GeSi3 (space group P-4m2), +1.5% biaxial strain in the (001) plane by PET-OMAD-S (machine-learned potential) → isotropic average of the lattice thermal conductivity tensor at 300 K 63.50 W m-1 K-1, basal-plane (⊥ c) lattice thermal conductivity at T = 300 K 67.94 W m-1 K-1, lattice thermal conductivity parallel to c (300 K) 54.62 W m-1 K-1, directionally averaged lattice thermal conductivity at 300 K without isotope scattering 69.81 W m-1 K-1; vs experimental value: Si0.75Ge0.25 (alloy, amorphous): thermal conductivity = 0.76 W/(m K) (298 K, sputtered film, out-of-plane), thermal conductivity = 0.76 W/(m K) (298 K, cross-plane, sputtered film)
tetragonal BaO2 (space group No. 139), -2% axial strain in the [100] direction by PET-MAD-S 1.6 (machine-learned potential) → isotropic average of the lattice thermal conductivity tensor at 300 K 6.480 W m-1 K-1, basal-plane (⊥ c) lattice thermal conductivity at T = 300 K 6.800 W m-1 K-1, lattice thermal conductivity parallel to c (300 K) 5.840 W m-1 K-1, directionally averaged lattice thermal conductivity at 300 K without isotope scattering 6.505 W m-1 K-1